{"compound": "V2Ni6Ir", "space_group": "C2/m, #12", "method": "r2SCAN", "worst-axis ρ0λ [×10⁻¹⁶ Ω m²]": 14.1}
{"compound": "hcp Ho", "space_group": "P63/mmc, #194", "method": "r2SCAN", "worst-axis ρ0λ [×10⁻¹⁶ Ω m²]": 19.6, "current spin polarisation P [%]": 2}
{"compound": "V4Pt5Au", "space_group": "P4/mmm, #123", "method": "r2SCAN", "worst-axis ρ0λ [×10⁻¹⁶ Ω m²]": 25.9}
{"compound": "Mg2Hf2Ir3", "space_group": "R-3m", "method": "r2SCAN", "worst-axis ρ0λ [×10⁻¹⁶ Ω m²]": 22.1}
{"compound": "Nb6VW", "space_group": "Amm2, #38", "method": "r2SCAN", "worst-axis ρ0λ [×10⁻¹⁶ Ω m²]": 12.0}
{"compound": "Ni4RhAl5", "space_group": "P4/mmm, #123", "method": "r2SCAN", "worst-axis ρ0λ [×10⁻¹⁶ Ω m²]": 10.7}
{"compound": "LuNiPb", "space_group": "P-62m, #189", "method": "r2SCAN", "worst-axis ρ0λ [×10⁻¹⁶ Ω m²]": 63.8}
{"compound": "Rh4IrZn5", "space_group": "P4/mmm, #123", "method": "r2SCAN", "worst-axis ρ0λ [×10⁻¹⁶ Ω m²]": 10.1}
{"compound": "Th6Si2PTe3", "space_group": "C2/m, #12", "method": "r²SCAN+rVV10", "worst-axis ρ0λ [×10⁻¹⁶ Ω m²]": 56.1}
{"compound": "Cu3ZrSe4", "space_group": "Amm2, #38", "method": "r2SCAN", "worst-axis ρ0λ [×10⁻¹⁶ Ω m²]": 27.6}
{"compound": "AgAu6Zn3", "space_group": "P21/m, #11", "method": "r2SCAN", "worst-axis ρ0λ [×10⁻¹⁶ Ω m²]": 12.7}
{"compound": "Ba2Pd6AuSb", "space_group": "C2/m", "method": "r2SCAN", "worst-axis ρ0λ [×10⁻¹⁶ Ω m²]": 47.9}
{"compound": "Ca8CuSn2", "space_group": "C2/m, #12", "method": "r2SCAN", "worst-axis ρ0λ [×10⁻¹⁶ Ω m²]": 67.4}
{"compound": "ScTiB3", "space_group": "Cmcm, #63", "method": "r2SCAN", "worst-axis ρ0λ [×10⁻¹⁶ Ω m²]": 32.8}
{"compound": "La2Ni4AgSi3", "space_group": "P-4m2, #115", "method": "r2SCAN", "worst-axis ρ0λ [×10⁻¹⁶ Ω m²]": 25.6}
{"compound": "La3Ni7Au2", "space_group": "R-3m, #166", "method": "r2SCAN", "worst-axis ρ0λ [×10⁻¹⁶ Ω m²]": 30.7}